Calculated properties

Crystal  Symmetry  System  Method  Remark  Result
monoclinic HfO2  P21/c  In on Hf's site next to a vacancy of O, charge 0, spin 1/2, on the O site with 3 Hf at a mean 2.08 Å, about C1 symmetry, nucleus: O with 3 Hf at 2.14 to 2.21 Å and 1 In at 2.19 Å, 2.19 Å from the atom with the most spin  DD-PBE0 on HSE06 geometries  this charge is never the stable one  Fermi contact hyperfine coupling a_iso of ¹⁷O -33.8 MHz; ¹⁷O anisotropic HFCC A_aniso (A∥ = A_iso + 2A_aniso) -5.55 MHz; ¹⁷O C_Q -1.48 MHz; Voronoi spin population of the atom 0.040 electrons
alpha-quartz silica  -  platinum in an interstitial position (Pt_i), charge -1, spin 1/2, about C1 symmetry, nucleus: O with 2 Si at 1.60 to 1.86 Å and 1 Pt at 2.35 Å, 2.35 Å from the atom with the most spin  r2SCAN on HSE06 geometries  this charge is never the stable one; in a test radical the isotropic part was over 25% off the all-electron value  Fermi contact hyperfine coupling a_iso of ¹⁷O -110 MHz; ¹⁷O anisotropic HFCC A_aniso (A∥ = A_iso + 2A_aniso) -32.5 MHz